Compound & Case & Functional & Remark & Result \\
\hline
rearranged form of amorphous Si3N4 with F and NH & one impact of a neutral 25 eV He atom, incident along the normal, on a line that passes 1.77 Å from H 0.7 Å above the top and 1.30 Å from N at the top, slab at 0 K, depths below the host's highest atom, negative above it & r2SCAN molecular dynamics & one trajectory, not a mean; a learned potential made the glass & depth of the projectile (at 0.4 fs) -2.82 Å; depth of the projectile (at 2.2 fs) -2.17 Å; depth of the projectile (at 4.1 fs) -1.52 Å; depth of the projectile (at 6 fs) -0.87 Å; depth of the projectile (at 8.1 fs) -0.23 Å; depth of the projectile (at 10.3 fs) 0.39 Å \\
Si(100)-(2×1) with Cl-saturated dimers (1 Cl on each dimer Si) & one impact of a neutral 5 eV Cl atom, impinging normally, impact parameters 1.91 Å (Si, 1.2 Å below the top) and 0.14 Å (Si, 2.5 Å below the top), slab 0 K, depth below the host's uppermost atom, negative if above & r2SCAN molecular dynamics & one trajectory, not a mean & depth of the projectile (at 75.3 fs) -0.79 Å; depth of the projectile (at 87.1 fs) -0.16 Å; depth of the projectile (at 101.7 fs) 0.44 Å; depth of the projectile (at 104.7 fs) 0.52 Å; depth of the projectile (at 182.7 fs) 1.23 Å; depth of the projectile (at 224.7 fs) 1.48 Å \\
bare W(110) & one impact of a neutral 50 eV Ar atom, incident at 55° from the normal, on a line that passes 1.28 Å from W at the top and 1.59 Å from W at the top, slab at 0 K, depths below the host's highest atom, negative above it & r2SCAN molecular dynamics & one trajectory, not a mean & depth of the projectile (at 102.4 fs) -4.34 Å \\
fluorinated m-HfO$_{2}$(-111) slab with F coverage of 18.3 nm⁻² & one impact of a neutral 50 eV Kr atom, incidence normal to the surface, impact site 0.1 Å from the uppermost Hf atom, passing 0.54 Å from F sitting 1.8 Å above the top and 0.10 Å from Hf sitting at the top, target at 0 K, depths relative to the host's topmost atom, positive down & r2SCAN molecular dynamics & one trajectory, not a mean & depth of the projectile (at 1.2 fs) -5.05 Å; depth of the projectile (at 7.3 fs) -4.40 Å; depth of the projectile (at 13.4 fs) -3.75 Å; depth of the projectile (at 19.8 fs) -3.11 Å; depth of the projectile (at 27.6 fs) -2.47 Å; depth of the projectile (at 36.5 fs) -1.88 Å \\